Calculated properties

The reaction [C4H9S]* + ZrCl4 → Cl* + [C4H9S]ZrCl3* at a full inhibitor layer of butanethiol (bound by BuSH → C4H9S* + ½ H2; 6.1 per nm²), less one molecule per cell, on clean W(110) surface (1.48 nm² cell) was studied in r2SCAN+rVV10 (remark: the reference layer relaxed to a lower form), where its q_Bader of the reacting W atom at the transition state equals -0.18 e, its q_Bader of the reacting S atom at the transition state equals -0.69 e, its q_Bader of the reacting Zr atom at the transition state equals 2.06 e and its q_Bader of the reacting Cl atom at the transition state equals -0.67 e.